- SiMe3Cl adsorbed on bare anatase TiO2(101), undissociated, 0.86 molecules/nm²: r2SCAN+rVV10 (remark: at best metastable, as a reacted form is lower in r2SCAN+rVV10) shortest Cl(adsorbate)-Ti(surface) bond length 2.78 Å, largest change in silicon-chlorine bond length on adsorption 0.044 Å
- atomic Cl adsorbed on TiN(111), with a full layer of O in the places of the next N, and H on one O in three, coverage 1.08 per nm²: RPBE (remark: an idealized termination; a bond of the surface opens) shortest Cl(adsorbate)-Ti(surface) bond length 2.26 Å
- SiMeCl3 adsorbed on bare C54-TiSi2(001), undissociated, 0.64 molecules/nm²: rev-vdW-DF2 (remark: the thin slab distorts; the surface is metastable, as it has a lower form; at best metastable, as a reacted form is lower in r2SCAN+rVV10) shortest Cl(adsorbate)-Ti(surface) bond length 2.73 Å
- BCl₃ adsorbate on the clean (0001) surface of titanium, undissociated, 0.84 molecules/nm²: rev-vdW-DF2 (remark: the program warned about an electronic state; at best metastable, as a reacted form is lower in r2SCAN+rVV10) shortest Cl(adsorbate)-Ti(surface) bond length 2.47 Å
- SiCl₃ adsorbed on the Si-terminated TiSi(210) surface (b < c < a): rev-vdW-DF2 shortest adsorbate-to-substrate Cl–Ti bond distance 2.53 Å, shortest adsorbate-to-substrate Si–Ti bond distance 2.49 Å, longest Cl–Si bond in the adsorbed species 2.28 Å
- atomic Cl adsorbed on bare tetragonal SrTiO3(001), TiO2-ended, areal density of adsorbates: 0.83 nm⁻²: r2SCAN+rVV10 (remark: a self-trapped state could be lower; the gap nearly closes, so it's sensitive to the cell and method; the real surface's reconstruction is left out) shortest Cl(adsorbate)-Ti(surface) bond length 2.25 Å